compound & space group & case & method & remark & result & lab value \\
\hline
Ca-Pd-Sn compound CaPdSn & P4/nmm & on the lattice of CaNiSn & r2SCAN+rVV10 & - & D(E) averaged from about 0.2 eV below to about 0.2 eV above EF 0.572 states/eV per atom & - \\
Mg-Cu-Tl compound Mg₃Cu₂Tl & P4/mmm & - & DFT-r2SCAN & - & D(E) averaged from about 0.2 eV below to about 0.2 eV above EF 0.270 states/eV per atom & - \\
tantalum tungsten zirconium carbide TaWZr₂C₄ & Pmm2 & - & rev-vdW-DF2 & - & D(E) averaged from about 0.2 eV below to about 0.2 eV above EF 0.719 states/eV per atom & - \\
Sc-Ni-Ag compound ScNi₄Ag & F-43m & - & DFT-r2SCAN & - & D(E) averaged from about 0.2 eV below to about 0.2 eV above EF 1.046 states/eV per atom; G_VRH 82.21 GPa; Hill-averaged Young's modulus 212.0 GPa; C11 264.0 GPa; C12 119.5 GPa; C44 89.63 GPa & - \\
Mo-Rh-Al compound MoRh₂Al & I4/mmm & - & optPBE-vdW & - & D(E) averaged from about 0.2 eV below to about 0.2 eV above EF 0.927 states/eV per atom; average vF 2.638 10⁵ m/s; spin polarisation in the vicinity of the Fermi level -2.86 %; maximum spin magnetic moment on a single atom 0.111 μB; direction-averaged Drude plasma frequency 4.399 eV; ωp (basal plane) 4.648 eV & - \\
hafnium gallium germanide Hf₂GaGe₃ & R-3m & - & DFT-r2SCAN & - & D(E) averaged from about 0.2 eV below to about 0.2 eV above EF 0.584 states/eV per atom; direction-averaged Drude plasma frequency 5.000 eV; ωp (basal plane) 5.363 eV; intraband plasma frequency ωp (E ∥ c) 4.177 eV; ⟨ρλ⟩ (orientational average) 11.81 10⁻¹⁶ Ω m²; (ρλ)_ab 10.47 10⁻¹⁶ Ω m² & - \\
magnesium nickel silicide Mg₂NiSi & P6₃/mmc & - & MS-PBEl & - & D(E) averaged from about 0.2 eV below to about 0.2 eV above EF 0.334 states/eV per atom & - \\
ordered PtSi₀.₇₅Ge₀.₂₅ & Pm & -2% uniaxial strain along [001] & HISS+SOC & - & D(E) averaged from about 0.2 eV below to about 0.2 eV above EF 0.189 states/eV per atom; strain energy per atom 3.862 meV/atom; uniaxial stress (+ tensile, − compressive) -4.167 GPa & - \\
NiAsS4 & C2/m & - & rev-vdW-DF2 & - & D(E) averaged from about 0.2 eV below to about 0.2 eV above EF 0.581 states/eV per atom & - \\
La-Al compound La₃Al₂ & Immm & on the lattice of La3In2 & rev-vdW-DF2 & - & D(E) averaged from about 0.2 eV below to about 0.2 eV above EF 0.987 states/eV per atom & - \\
Mg-Zn-Ga compound MgZnGa & F-43m & - & GAM & - & D(E) averaged from about 0.2 eV below to about 0.2 eV above EF 0.367 states/eV per atom; average vF 10.28 10⁵ m/s; G_VRH 15.98 GPa; Hill-averaged Young's modulus 41.95 GPa; C11 50.89 GPa; C12 30.61 GPa & - \\
tantalum tungsten nitride TaWN & P31m & on the lattice of TaNbN & PBEsol+SOC & - & D(E) averaged from about 0.2 eV below to about 0.2 eV above EF 0.469 states/eV per atom & - \\
iron rhodium cobalt silicide FeRhCoSi & F-43m & -2% uniaxial strain along [001] & DFT-PBEsol & - & D(E) averaged from about 0.2 eV below to about 0.2 eV above EF 1.326 states/eV per atom; average vF 2.070 10⁵ m/s; spin polarisation in the vicinity of the Fermi level -68.24 %; maximum spin magnetic moment on a single atom 2.831 μB; strain energy per atom -0.500 meV/atom; uniaxial stress (+ tensile, − compressive) -0.036 GPa & - \\
metallic silver & - & -1.5% biaxial strain in the (111) plane & SCAN+rVV10 & - & D(E) averaged from about 0.2 eV below to about 0.2 eV above EF 0.254 states/eV per atom; average vF 14.75 10⁵ m/s; direction-averaged Drude plasma frequency 9.347 eV; ωp (basal plane) 9.379 eV; intraband plasma frequency ωp (E ∥ c) 9.282 eV; ⟨ρλ⟩ (orientational average) 8.452 10⁻¹⁶ Ω m² & unstrained Ag (Fm-3m): plasma energy 9.2 eV (Drude plasma energy), plasma energy 9.2 eV (optical constants) \\
W-Ru-Al compound WRuAl₂ & Ama2 & on the lattice of WRuIr2 & DFT-HSE06 & doubtful & D(E) averaged from about 0.2 eV below to about 0.2 eV above EF 0.370 states/eV per atom & - \\
rhodium germanide RhGe₂ & Pnnm & - & WC & - & D(E) averaged from about 0.2 eV below to about 0.2 eV above EF 0.374 states/eV per atom & - \\